Within DFT-r2SCAN, a Zn atom (neighbours O at 1.97, 2.01, 2.05 and 2.06 Å; nearest metal Zn at 2.79 Å; 4.61 Å from the defect) at an O vacancy (charge +1; the missing O was bonded to 1 Ga and 3 Zn; nearest metals Ga at 1.9 Å, Zn at 2.1 Å, Zn at 2.8 Å, Zn at 3.1 Å and Ga at 3.3 Å) in non-crystalline InGaZnO4 formed by cooling at 3 kelvin per picosecond (remark: not checked against measurements; a learned potential made the glass; it may ionize in a larger cell; the isotropic part lacks core polarization; this form is never the stable one in HSE06) is found to have an isotropic part of the ⁶⁷Zn hyperfine interaction of 15.5 MHz, a smallest-magnitude principal value of the ⁶⁷Zn hyperfine tensor of 14.7 MHz, a principal ⁶⁷Zn hyperfine coupling constant of intermediate magnitude of 15.1 MHz and a largest-magnitude ⁶⁷Zn A-tensor principal component of 16.6 MHz.
A Zn atom (neighbours O at 1.90, 1.95 and 2.00 Å; nearest metal Zn at 2.85 Å; 2.21 Å from the defect) at an O vacancy (charge +1; the missing O was bonded to 2 Ga and 1 Zn; nearest metals Ga at 1.6 Å, Ga at 1.9 Å, Zn at 2.2 Å, Zn at 3.0 Å and Zn at 3.4 Å) in amorphous Ga-Zn mixed oxide with a molar Ga-to-Zn ratio of 1:5 was studied in LAK on r2SCAN geometries (remark: not checked against measurements; a learned potential made the glass; the structure isn't a minimum in HSE06; the isotropic part lacks core polarization; this form is never the stable one in HSE06), where its isotropic part of the ⁶⁷Zn hyperfine interaction equals -10.3 MHz, its smallest-magnitude principal value of the ⁶⁷Zn hyperfine tensor equals -6.3 MHz, its principal ⁶⁷Zn hyperfine coupling constant of intermediate magnitude equals -12.0 MHz and its largest-magnitude ⁶⁷Zn A-tensor principal component equals -12.6 MHz.
Within HSE06 on r2SCAN geometries, a Zn atom (neighbours O at 1.94, 1.98, 2.09, 2.18 and 2.27 Å; nearest metal Ga at 2.94 Å; 7.83 Å from the defect) at an O vacancy holding one H (charge 0; as H on metal; the missing O was bonded to 1 Ga and 3 Zn; nearest metals Ga at 1.8 Å, Zn at 1.9 Å, Zn at 2.2 Å, Zn at 2.7 Å and Zn at 3.3 Å) in amorphous In-Ga-Zn oxide (In:Ga:Zn = 1:3:6) (remark: not checked against measurements; a learned potential made the glass; the isotropic part lacks core polarization; this form is never the stable one in HSE06) is found to have an isotropic part of the ⁶⁷Zn hyperfine interaction of 7.1 MHz, a smallest-magnitude principal value of the ⁶⁷Zn hyperfine tensor of 6.7 MHz, a principal ⁶⁷Zn hyperfine coupling constant of intermediate magnitude of 6.8 MHz and a largest-magnitude ⁶⁷Zn A-tensor principal component of 7.6 MHz.
A Zn atom (neighbours O at 1.94, 1.95, 2.01 and 2.09 Å; nearest metal Zn at 2.85 Å; 4.9 Å from the defect) at an O vacancy (charge +1; the missing O was bonded to 1 Ga and 2 Zn; nearest metals Ga at 1.9 Å, Zn at 2.2 Å, Zn at 2.3 Å, Zn at 3.3 Å and Zn at 3.4 Å) in amorphous Ga-Zn oxide (Ga:Zn = 1:2) was studied in DFT-r2SCAN (remark: not checked against measurements; a learned potential made the glass; the isotropic part lacks core polarization; this form is never the stable one in HSE06), where its isotropic part of the ⁶⁷Zn hyperfine interaction equals 15.8 MHz, its smallest-magnitude principal value of the ⁶⁷Zn hyperfine tensor equals 14.9 MHz, its principal ⁶⁷Zn hyperfine coupling constant of intermediate magnitude equals 15.3 MHz and its largest-magnitude ⁶⁷Zn A-tensor principal component equals 17.3 MHz.